First-principles data

crystal, system, functional, remark, "absolute IR intensity A per cell (E ∥ surface, both directions summed) [km/mol]"
"SiO₂(101) (α-cristobalite, 4.9 single silanols/nm²)", "band of the Si-O stretch of O bonded to Ge and Si (mixed with the bend of OH bonded to Ge; Ge-O stretch of O bonded to Ge and Si; 2 modes per cell) at the reacting site before the step Ge-O-H* + HfCl4 → Ge-O-HfCl3* + HCl (earlier: GeCl4 binds at O-H and loses Cl as HCl, then H2O replaces the grafted group's Cl with OH, releasing HCl (three times)), cell covering 1.6 square nanometres", PBEsol, "not checked against measurements; rough, from few k-points", 330